{"compound": "CaMg11Rh", "space_group": "C2/m", "method": "DFT (r2SCAN)", "resistivity times mean free path along worst axis [×10⁻¹⁶ Ω m²]": 18.3}
{"compound": "SrCa2Mg2", "space_group": "P4/mbm", "method": "DFT (r2SCAN)", "resistivity times mean free path along worst axis [×10⁻¹⁶ Ω m²]": 25.8}
{"compound": "Y2Rh5CuB2", "space_group": "P4/mbm", "method": "DFT (r2SCAN)", "resistivity times mean free path along worst axis [×10⁻¹⁶ Ω m²]": 28.3}
{"compound": "Pd4GaAl3", "space_group": "R-3m", "method": "DFT (r2SCAN)", "resistivity times mean free path along worst axis [×10⁻¹⁶ Ω m²]": 9.04}
{"compound": "Y2GaAs", "space_group": "Cmcm", "method": "DFT (r2SCAN)", "resistivity times mean free path along worst axis [×10⁻¹⁶ Ω m²]": 143}
{"compound": "Ho3Ir2Ge3", "space_group": "Cmcm", "method": "DFT (r2SCAN)", "resistivity times mean free path along worst axis [×10⁻¹⁶ Ω m²]": 33.9}
{"compound": "V6Ni7", "space_group": "R-3m", "method": "DFT (r2SCAN)", "resistivity times mean free path along worst axis [×10⁻¹⁶ Ω m²]": 15.4, "spin polarisation of current [%]": 22}
{"compound": "BaMgZn2", "space_group": "Pnma", "method": "DFT (r2SCAN)", "resistivity times mean free path along worst axis [×10⁻¹⁶ Ω m²]": 34.1}
{"compound": "Ba2IrPdGa6", "space_group": "R-3m", "method": "DFT (r2SCAN)", "resistivity times mean free path along worst axis [×10⁻¹⁶ Ω m²]": 28.6}
{"compound": "MgPd8Al2", "space_group": "Immm", "method": "DFT (r2SCAN)", "resistivity times mean free path along worst axis [×10⁻¹⁶ Ω m²]": 23.4}
{"compound": "Ti5In6", "space_group": "Immm", "method": "DFT (r2SCAN)", "resistivity times mean free path along worst axis [×10⁻¹⁶ Ω m²]": 57.7}
{"compound": "Pt3CuAl", "space_group": "Cmcm", "method": "DFT (r2SCAN)", "resistivity times mean free path along worst axis [×10⁻¹⁶ Ω m²]": 13.0}
{"compound": "Y2AgC", "space_group": "P21/m", "method": "DFT (r2SCAN)", "resistivity times mean free path along worst axis [×10⁻¹⁶ Ω m²]": 32.3, "spin polarisation of current [%]": 27}
{"compound": "Y3AuIn2", "space_group": "P4/mmm", "method": "DFT (r2SCAN)", "resistivity times mean free path along worst axis [×10⁻¹⁶ Ω m²]": 20.3}
{"compound": "KLuAgTe3", "space_group": "P21/m", "method": "r²SCAN+rVV10", "resistivity times mean free path along worst axis [×10⁻¹⁶ Ω m²]": 957}
{"compound": "MgZr4Cu", "space_group": "P4/mmm", "method": "DFT (r2SCAN)", "resistivity times mean free path along worst axis [×10⁻¹⁶ Ω m²]": 49.5}
{"compound": "Ta2NbGa", "space_group": "P4/mmm", "method": "DFT (r2SCAN)", "resistivity times mean free path along worst axis [×10⁻¹⁶ Ω m²]": 17.2}
{"compound": "Cu2Ge", "space_group": "Pnma", "method": "DFT (r2SCAN)", "resistivity times mean free path along worst axis [×10⁻¹⁶ Ω m²]": 12.9}
{"compound": "MgIn4SnSe8", "space_group": "R3m", "method": "r²SCAN+rVV10", "resistivity times mean free path along worst axis [×10⁻¹⁶ Ω m²]": 55.4}
{"compound": "BaPdBi3", "space_group": "Pmn21", "method": "r²SCAN+rVV10", "resistivity times mean free path along worst axis [×10⁻¹⁶ Ω m²]": 26.0}
{"compound": "Sr3Rh2Ga2", "space_group": "Pbcm", "method": "DFT (r2SCAN)", "resistivity times mean free path along worst axis [×10⁻¹⁶ Ω m²]": 57.9}
{"compound": "ScNi2RuB", "space_group": "P4/mmm", "method": "DFT (r2SCAN)", "resistivity times mean free path along worst axis [×10⁻¹⁶ Ω m²]": 90.4}
{"compound": "Zr2TiAgN", "space_group": "P4/mmm", "method": "DFT (r2SCAN)", "resistivity times mean free path along worst axis [×10⁻¹⁶ Ω m²]": 24.0}
{"compound": "Pt3AgB", "space_group": "C2/m", "method": "DFT (r2SCAN)", "resistivity times mean free path along worst axis [×10⁻¹⁶ Ω m²]": 14.7}